We ran r²SCAN+rVV10 on the reaction Ni* + 2 Cl* + CO(g) → NiCl2(CO)(g) at the added Ni atom (originally bonded to 4 Cl) on NiCl<sub>2</sub>(10-14) with an extra NiCl<sub>2</sub> formula unit (surface unit cell of 1.44 nm²) (remark: not checked against measurements; another spin state is close in energy) and found that its overall reaction energy per removed atom is 0.59 eV.

We ran HSE06-D3(BJ)//r²SCAN+rVV10 on the reaction In* + 3 F* + 2 Hacac(g) → In vacancy + InF(acac)2(g) + 2 HF(g) at a top In atom (originally bonded to 6 F) on InF<sub>3</sub> (01-12) (surface unit cell of 1.17 nm²) (remark: r2SCAN+rVV10 missed its lab check on which materials etch) and found that its overall reaction energy per removed atom is 3.56 eV.

We ran ωB97M-V//r²SCAN+rVV10 on the etch reaction SnF4(s) + 4 HCl(g) → SnCl4(g) + 4 HF(g) of SnF<sub>4</sub>(s) [I4/mmm] (remark: only r2SCAN+rVV10 has a lab check's verdict) and found that its overall reaction energy per removed atom is 0.39 eV.

When the reaction Al* + 3 F* + 2 Hhfac(g) → Al vacancy + AlF(hfac)2(g) + 2 HF(g) at a top Al atom (originally bonded to 3 O and 3 F) on fluorinated α-Al<sub>2</sub>O<sub>3</sub> (0001) surface with an F coverage of 15.3 nm⁻² (surface unit cell of 1.37 nm²) is calculated with HSE06-D3(BJ)//r²SCAN+rVV10 (remark: r2SCAN+rVV10 missed its lab check on which materials etch), the overall reaction energy per removed atom is 3.57 eV.

When the reaction Hf* + 4 F* + PMe3(g) → Hf vacancy + HfF4(PMe3)(g) at a top Hf atom (originally bonded to 6 F) on amorphous HfF4 (1.39 nm² cell) is calculated with ωB97M-V//r²SCAN+rVV10 (remark: not checked against measurements; one site of one small amorphous model), the overall reaction energy per removed atom is 2.12 eV.

When the reaction Zr* + 4 F* + Htfac(g) → Zr vacancy + ZrF3(tfac)(g) + HF(g) (tfac = trifluoroacetylacetonate) at a top Zr atom (originally bonded to 6 F) on (100) surface of β-ZrF<sub>4</sub> (surface unit cell of 1.54 nm²) is calculated with RPBE//r²SCAN+rVV10 (remark: r2SCAN+rVV10 missed its lab check on which materials etch), the overall reaction energy per removed atom is 0.86 eV.

We ran HSE06-D3(BJ)//r²SCAN+rVV10 on the reaction Sn* + 4 Hacac(g) → Sn vacancy holding 4 H + Sn(acac)4(g) at a top Sn atom (originally bonded to 5 O) on bare rutile SnO2(110) (1.29 nm² cell) (remark: r2SCAN+rVV10 missed its lab check on which materials etch; sensitive to the slab's thickness) and found that its overall reaction energy per removed atom is -0.76 eV.

When the reaction Al* + 3 F* + PMe3(g) → Al vacancy + AlF3(PMe3)(g) at a top Al atom (originally bonded to 5 F) on α-AlF<sub>3</sub>(11-20) (surface unit cell of 1.39 nm²) is calculated with r²SCAN+rVV10 (remark: not checked against measurements), the overall reaction energy per removed atom is 2.60 eV.

When the etch reaction NiF2(s) + Hhfac(g) → NiF(hfac)(g) + HF(g) of NiF<sub>2</sub>(s) [P42/mnm] is calculated with RPBE//r²SCAN+rVV10 (remark: only r2SCAN+rVV10 has a lab check's verdict), the overall reaction energy per removed atom is 1.05 eV.

We ran ωB97M-V//r²SCAN+rVV10 on the reaction Hf* + 4 F* + 4 Si(CH3)3(OCH3)(g) → Hf vacancy + Hf(OCH3)4(g) + 4 SiF(CH3)3(g) at a top Hf atom (originally bonded to 5 F and 1 O) on amorphous HfO<sub>2</sub> with 6.7 F/nm² (surface unit cell of 1.19 nm²) (remark: r2SCAN+rVV10 missed its lab check on which materials etch; one patch of a glass that a learned potential made; the surface is metastable, as it has a lower form) and found that its overall reaction energy per removed atom is 4.20 eV.

We ran RPBE//r²SCAN+rVV10 on the reaction Mn* + 2 Cl* + NH3(g) → Mn vacancy + MnCl2(NH3)(g) at a top Mn atom (originally bonded to 5 Cl) on MnCl<sub>2</sub> (10-14) (surface unit cell of 1.58 nm²) (remark: not checked against measurements) and found that its overall reaction energy per removed atom is 0.29 eV.

When the reaction Ga* + 3 F* + 3 Al(CH3)3(g) → Ga vacancy + Ga(CH3)3(g) + 3 AlF(CH3)2(g) at a top Ga atom (originally bonded to 5 F) on amorphous GaF<sub>3</sub> (surface unit cell of 1.39 nm²) is calculated with HSE06-D3(BJ)//r²SCAN+rVV10 (remark: r2SCAN+rVV10 missed its lab check on which materials etch; one site of one small amorphous model), the overall reaction energy per removed atom is -0.64 eV.

When the reaction Li* + F* + C2H6(g) → Li vacancy + Li(C2H5)(g) + HF(g) at a top Li atom (originally bonded to 5 F) on LiF (100) (surface unit cell of 1.18 nm²) is calculated with ωB97M-V//r²SCAN+rVV10 (remark: r2SCAN+rVV10 missed its lab check on which materials etch), the overall reaction energy per removed atom is 6.84 eV.

When the reaction Ga* + 3 HCl(g) + 2 NH3(g) → Ga vacancy holding 3 H + GaCl3(NH3)2(g) at a top Ga atom (originally bonded to 3 O) on bare β-Ga2O3(010) (1.37 nm² cell) is calculated with ωB97M-V//r²SCAN+rVV10 (remark: not checked against measurements; the surface is metastable, as it has a lower form), the overall reaction energy per removed atom is -6.00 eV.

When the reaction Al* + 3 F* + HCOOH(g) → Al vacancy + AlF2(HCOO)(g) + HF(g) at a top Al atom (originally bonded to 4 F and 2 O) on amorphous AlOF (1.39 nm² cell of a rebuilt version of the surface) is calculated with RPBE//r²SCAN+rVV10 (remark: r2SCAN+rVV10 missed its lab check on which materials etch; one site of one small amorphous model), the overall reaction energy per removed atom is 2.87 eV.

When the reaction Hf* + 4 F* + 3 SiCl4(g) → HfFCl3(g) + 3 SiFCl3(g) at the added Hf atom (originally bonded to 6 F) on HfF<sub>4</sub>(100) with an extra HfF<sub>4</sub> formula unit (surface unit cell of 1.52 nm²) is calculated with RPBE//r²SCAN+rVV10 (remark: r2SCAN+rVV10 missed its lab check on which materials etch), the overall reaction energy per removed atom is -0.85 eV.

We ran HSE06-D3(BJ)//r²SCAN+rVV10 on the reaction Co* + 2 Cl* + en(g) → Co vacancy + CoCl2(en)(g) (en = ethylenediamine) at a top Co atom (originally bonded to 5 Cl) on CoCl<sub>2</sub> (10-14) (surface unit cell of 1.49 nm²) (remark: not checked against measurements) and found that its overall reaction energy per removed atom is 0.88 eV.

We ran HSE06-D3(BJ)//r²SCAN+rVV10 on the reaction Zr* + 4 F* + 2 HNMe2(g) → Zr vacancy + ZrF2(NMe2)2(g) + 2 HF(g) at a top Zr atom (originally bonded to already come out onto the surface, 6.4 Å from its site, and has 6 F) on fluorinated (-111) surface of monoclinic ZrO<sub>2</sub> with 18.0 F atoms per nm² (1.33 nm² cell of a rebuilt version of the surface) (remark: r2SCAN+rVV10 missed its lab check on which materials etch; the surface has many rebuilt forms, and lower ones may exist; the surface is metastable, as it has a lower form) and found that its overall reaction energy per removed atom is 4.65 eV.

When the etch reaction 1/2 Y2O3(s) + 3 Hacac(g) → Y(acac)3(g) + 1.5 H2O(g) of bulk Y2O3 [Ia-3] is calculated with HSE06-D3(BJ)//r²SCAN+rVV10 (remark: only r2SCAN+rVV10 has a lab check's verdict), the overall reaction energy per removed atom is -0.13 eV.

When the etch reaction ZnCl2(s) + CH3CN(g) → ZnCl2(CH3CN)(g) of ZnCl<sub>2</sub>(s) [Pna21] is calculated with HSE06-D3(BJ)//r²SCAN+rVV10 (remark: only r2SCAN+rVV10 has a lab check's verdict), the overall reaction energy per removed atom is 0.98 eV.

When the etch reaction Mo(s) + 3 CO(g) → Mo(CO)3(g) of solid Mo [Im-3m] is calculated with rev-vdW-DF2//r²SCAN+rVV10 (remark: only r2SCAN+rVV10 has a lab check's verdict), the overall reaction energy per removed atom is 0.25 eV.

We ran ωB97M-V//r²SCAN+rVV10 on the reaction In* + 3 F* + 3 C2H6(g) → In vacancy + In(C2H5)3(g) + 3 HF(g) at a top In atom (originally bonded to 3 O and 3 F) on fluorinated bixbyite In2O3(111), with 3.4 F per nm² (1.78 nm² cell) (remark: r2SCAN+rVV10 missed its lab check on which materials etch) and found that its overall reaction energy per removed atom is 9.38 eV.

We ran rev-vdW-DF2//r²SCAN+rVV10 on the etch reaction Ir(s) + 2 HCl(g) + 2 PMe3(g) → IrCl2(PMe3)2(g) + H2(g) of bulk Ir [Fm-3m] (remark: only r2SCAN+rVV10 has a lab check's verdict) and found that its overall reaction energy per removed atom is -0.97 eV.

We ran RPBE//r²SCAN+rVV10 on the etch reaction MgF2(s) + pyridine(g) → MgF2(py)(g) (py = pyridine) of bulk MgF2 [P42/mnm] (remark: only r2SCAN+rVV10 has a lab check's verdict) and found that its overall reaction energy per removed atom is 1.87 eV.

When the reaction Y* + 3 F* + 3 Si(CH3)3(OCH3)(g) → Y vacancy + Y(OCH3)3(g) + 3 SiF(CH3)3(g) at a top Y atom (originally bonded to 8 F) on YF<sub>3</sub> (010) (surface unit cell of 1.66 nm²) is calculated with rev-vdW-DF2//r²SCAN+rVV10 (remark: r2SCAN+rVV10 missed its lab check on which materials etch), the overall reaction energy per removed atom is 5.78 eV.

When the etch reaction Co(s) + 2 HCl(g) + TMEDA(g) → CoCl2(TMEDA)(g) + H2(g) (TMEDA = tetramethylethylenediamine) of solid Co [P63/mmc] is calculated with RPBE//r²SCAN+rVV10 (remark: only r2SCAN+rVV10 has a lab check's verdict), the overall reaction energy per removed atom is -0.50 eV.

We ran rev-vdW-DF2//r²SCAN+rVV10 on the etch reaction LaF3(s) + 2 iPrOH(g) → LaF(OiPr)2(g) + 2 HF(g) of LaF<sub>3</sub>(s) [P-3c1] (remark: only r2SCAN+rVV10 has a lab check's verdict) and found that its overall reaction energy per removed atom is 5.14 eV.

When the reaction Mg* + 2 Cl* + 2 NMe3(g) → Mg vacancy + MgCl2(NMe3)2(g) at a top Mg atom (originally bonded to 5 Cl) on MgCl<sub>2</sub> (10-14) (surface unit cell of 1.56 nm²) is calculated with rev-vdW-DF2//r²SCAN+rVV10 (remark: not checked against measurements), the overall reaction energy per removed atom is 0.65 eV.

When the reaction Zn* + 2 Hacac(g) → Zn vacancy holding 2 H + Zn(acac)2(g) at a top Zn atom (originally bonded to 3 O) on clean w-ZnO(10-10) (surface unit cell of 1.34 nm²) is calculated with rev-vdW-DF2//r²SCAN+rVV10 (remark: r2SCAN+rVV10 missed its lab check on which materials etch), the overall reaction energy per removed atom is -0.81 eV.

When the reaction Ca* + 2 F* + 2 NH3(g) → Ca vacancy + CaF2(NH3)2(g) at a top Ca atom (originally bonded to 7 F) on CaF<sub>2</sub> (111) (surface unit cell of 1.52 nm²) is calculated with rev-vdW-DF2//r²SCAN+rVV10 (remark: not checked against measurements), the overall reaction energy per removed atom is 4.18 eV.